DFT results

HgPbSeTe (#160) by PBE+D3(BJ) -> formation energy -0.15 eV per atom
YOs4Sb12 (Im-3) by WC (remark: doubtful: it includes the strain energy of another functional's geometry) -> formation energy -0.06 eV per atom
Mg3Zn5O8 (#156), P3m1 configuration, 12% heteroatomic pairs by rSCAN (remark: doubtful: it includes the strain energy of another functional's geometry) -> formation energy -2.15 eV per atom
Fe7Pt8Ni (#65) by DFT-PBEsol -> formation energy -0.19 eV per atom